Simulation summary

formula, system, theory, remark, result
dissociation of adsorbed SiN into adsorbed N and Si on Al-terminated Al3Ti(110), -, r²SCAN+rVV10//rev-vdW-DF2, the same calculation in rev-vdW-DF2 missed its lab check, activation barrier from the adsorbed reactant 0.54 eV
TiCl3 adsorbed on the (131) surface of C54-phase TiSi2 with mixed Si/Ti termination (lattice parameters a < b < c), -, RPBE//rev-vdW-DF2, the same calculation in rev-vdW-DF2 missed its lab check on binding energies, harmonic free energy of adsorption at 10 Pa (200 °C) -1.75 eV; harmonic free energy of adsorption at 10 Pa (300 °C) -1.48 eV; harmonic free energy of adsorption at 10 Pa (400 °C) -1.20 eV
amorphous indium-gallium oxide (1:2 In:Ga), "Ga atom (bonded to 5 O at 1.84 to 2.13 Å), pristine structure from quench run 1", r²SCAN with semicore states, such values missed their lab check; a learned potential made the glass, quadrupole coupling C_Q of ⁷¹Ga -17.2 MHz
vacuum-separated Hf0.5Zr0.5O2 (001) slab containing 4 cation planes and constructed from the tetragonal structure (space group P42/nmc), "indices defined for lattice constants 3.6, 3.6, 5.2 Å, hafnium and zirconium occupying alternate planes, nothing adsorbed", r²SCAN+rVV10, not checked against measurements; it may have no barrier to the lower form; only metastable, "spacing between cation layers 1 and 2 (counted from the surface, mean of both faces) 2.643 Å; spacing between cation layers 2 and 3 (counted from the surface, mean of both faces) 2.633 Å"
α-cristobalite SiO2(101) with 4.9 single silanols per nm², "reaction O-H* + SiH3(NiPr2) → O-SiH3* + HNiPr2 (first ligand exchange), 1.63 nm² cell", ωB97M-V//r²SCAN+rVV10, not checked against measurements, "adsorption energy before reaction (negative if bound) -0.82 eV; reaction energy (from the separated reactants to the separated products) -0.74 eV; reaction energy (from the separated reactants to the adsorbed products, before desorption) -1.23 eV; desorption energy of the gaseous product 0.50 eV"
gaseous C5Me5H, name: pentamethylcyclopentadiene, binary-encounter-Bethe (BEB) theory on Hartree-Fock orbitals with an ωB97M-V threshold, not checked against measurements, electron energy at the peak of the ionization cross section 74 eV
gas-phase reaction SiCl3N(C(CH3)(NCH(CH3)2))(CH(CH3)2) → CH3CH(CH3)NC(CH3)NC(CH3)CH3 + SiHCl3, -, ωB97M-V//PBE0-D3(BJ), this method missed its lab check on main-group barriers, activation enthalpy at 298 K (one step) 224.3 kJ/mol
amorphous indium-gallium oxide (1:1 In:Ga), "In atom (bonded to 5 O; 2.07 Å from the defect) at an O vacancy (charge +2; the missing O was bonded to 2 In and 1 Ga; nearest metals In at 2.1 Å, In at 2.4 Å, Ga at 2.6 Å, Ga at 3.6 Å and In at 3.7 Å)", HSE06 on r²SCAN geometries, "such values missed their lab check, which had only other elements; a learned potential made the glass; includes a lasting rearrangement of the glass", quadrupole coupling C_Q of ¹¹⁵In -284 MHz
amorphous indium-gallium oxide (3:1 In:Ga), "O atom (neighbours In at 2.04 Å (which has 6 O), In at 2.06 Å (5 O), In at 2.07 Å (3 O); 3.63 Å from the defect) at an O vacancy (charge 0; the missing O was bonded to 4 In; nearest metals In at 1.8 Å, In at 2.2 Å, In at 2.3 Å, In at 2.4 Å and Ga at 3.6 Å), broadened by 1 eV, energy scale aligned to the experimental peak of ZnO", LAK with a full core hole on r²SCAN geometries, such values missed their lab check; a learned potential made the glass, onset of the O K-edge absorption (where the cross-section reaches 0.25 Mb) 531.17 eV; centroid of the O K-edge absorption (over 528 to 548 eV) 538.42 eV; peak energy of the O K-edge absorption (1st of 4 peaks) 533.0 eV; peak energy of the O K-edge absorption (2nd of 4 peaks) 534.5 eV; peak energy of the O K-edge absorption (3rd of 4 peaks) 538.4 eV; peak energy of the O K-edge absorption (4th of 4 peaks) 543.2 eV
transition state of the gas-phase protolysis Rh(C2H4)2(acac) + HCl → Rh(C2H4)2Cl + Hacac, "singlet path; Hacac: acetylacetone (enol), acac: acetylacetonate", ωB97X-D3(BJ), -, magnitude of the imaginary frequency 590 cm-1; total Hirshfeld charge on the first reactant's atoms 0.20 e
Al/Rh-terminated RhAl(110) with adsorbed Rh(CH2CHCH2)(CO)2, -, r²SCAN+rVV10//rev-vdW-DF2, the same calculation in rev-vdW-DF2 missed its lab check, "adsorption energy (negative if bound) -3.33 eV; formation energy (against Rh(s), CH4(g), H2O(g) and H2(g)) 5.29 eV"
N substitutional at the Se site of freestanding single-layer 2H-MoSe2, -, HSE06, -, highest stable charge 0.00 e; lowest stable charge -1 e